DFT results

formula; system; method; remark; C-H bond length (min) [Å]; largest bonded C–H distance [Å]; carbon–carbon bond length [Å]; C–Zn bond length [Å]; Δz above the uppermost heavy atom of the adsorbate-free surface [Å]
Ge(100)-(2×1), with one OH and one H on each dimer, and every OH on the same side of the row; "C atom (in C2H5Zn; bonded to 2 H, C and Zn) of the adsorbed product of the step O-H* + ZnEt2 → O-ZnEt* + C2H6, coverage 0.78 per nm²"; r2SCAN+rVV10; the product may have lower forms; 1.09; 1.10; 1.53; 1.93; 1.8